{"formula": "silicon diselenide", "sg": "#14", "xc": "DFT-r2SCAN", "density [g/cm³]": 3.38, "energy above competing phases [meV/atom]": -526, "cohesive energy [eV/atom]": 3.77, "experiment": "SiSe2 (phase not stated): density 3.665 g/cm³, cohesive energy 3.61 eV per atom (heats of formation)"}
{"formula": "Cd2BeTe2I2", "sg": "#5", "xc": "r2SCAN+rVV10", "volume [Å³ per atom]": 32.8}
{"formula": "(210) BaPtSi surface", "sg": "#198", "xc": "DFT-r2SCAN", "work function [eV]": 3.03}
{"formula": "BYNO", "sg": "#225", "xc": "DFT-HSE06", "net moment [μB per atom]": 0.00}
{"formula": "Ti2Si2PSe", "sg": "#11", "xc": "DFT-r2SCAN", "energy of formation [eV per atom]": -0.81}
{"formula": "GeNb6O16", "sg": "#9", "xc": "DFT-r2SCAN", "volume [Å³ per atom]": 12.3}
{"formula": "SnB3O6", "sg": "#14", "xc": "DFT-r2SCAN", "net moment [μB per atom]": 0.00}
{"formula": "LaRh6As4", "sg": "P-6m2", "xc": "DFT-r2SCAN", "calculated band gap [eV]": 0.00}
{"formula": "RbGa2TiSbO8", "sg": "#84", "case": "face: (1 2 2)", "xc": "DFT-r2SCAN", "mean surface energy of the equilibrium shape [J/m²]": 0.68, "share of the equilibrium shape on its main form of face [%]": 72, "flatness of the equilibrium shape": 1, "elongation of the equilibrium shape": 1.87, "sphericity of the equilibrium shape": 0.83, "formation energy of a 5 nm particle [eV per atom]": -2.161}
{"formula": "Ti8Al2SbN4", "sg": "#25", "case": "NM calculation", "xc": "DFT-r2SCAN", "energy of formation [eV per atom]": -1.21}
{"formula": "CoO2", "sg": "I41/amd", "case": "(110) surface, on: cation", "xc": "r2SCAN+U", "remark": "with the H2O split", "adsorption energy of H2O on a metal or metalloid ion [eV]": -1.29}
{"formula": "Mg2InTaO6", "sg": "#146", "xc": "DFT-r2SCAN", "net moment [μB per atom]": 0.00}